DFT results

compound  space group  case  functional  remark  result
InNbO4  P2/c  Fe substituting for In, 1 in 4  r2SCAN  -  substitutional energy 0.9 eV
tungsten ruthenium nickel silicide W2RuNi2Si4  P3m1, trigonal  -  PBEsol  -  volume 15 Å^3/atom
intermetallic MgHf4TiNi6  Imm2, orthorhombic  -  r2SCAN  -  average nearest-neighbor distance around Hf (CN = 8) 2.705 Å
Ti3TaNb2GeSi2  Amm2  -  LDA (VWN)  -  theoretical band gap 0.0 eV
Cr15Sb  Cm  middle pair  PBEsol  -  D(E) averaged from about 0.4 eV below to about 0.4 eV above EF 0.977 states/eV per atom
Ca2RhGeSn  C2/m, monoclinic  -  HSE06  -  theoretical band gap 0.0 eV
Ba4BiTeO  Cmcm, orthorhombic  neutral Te vacancy (VTe), 28-atom supercell, referenced to the pure elements  HSE06  doubtful: it includes the strain energy of another functional's geometry  defect formation enthalpy ΔHf 4.4 eV
intermetallic TiMnRhCo(110) surface  F-43m, cubic  4.2 Å thick  PBEsol  -  workfunction 4.4 eV
lanthanum platinum aluminum silicide LaPtAlSi2  I4mm, tetragonal  -  LDA  doubtful: it includes the strain energy of another functional's geometry  formation enthalpy -0.9 eV/atom
Al4N2PAs  R3m  -  MS1  -  D(E) averaged from about 0.4 eV below to about 0.4 eV above EF 0.075 states/eV per atom
intermetallic HfZrV4  F-43m, cubic  Ta atom occupying a Hf lattice site (Ta_Hf), on 1 of 4 sublattice sites  HSE06  doubtful: the cells may differ in a second way, such as a distortion that only some of them made, so their differences needn't come from the stated change  D(E) averaged from about 0.4 eV below to about 0.4 eV above EF 1.468 states/eV per atom
intermetallic Mg3Au2Ag2(0001) surface  R-3m, rhombohedral  20.1 Å thick  vdW-DF3-opt1  doubtful  workfunction 4.1 eV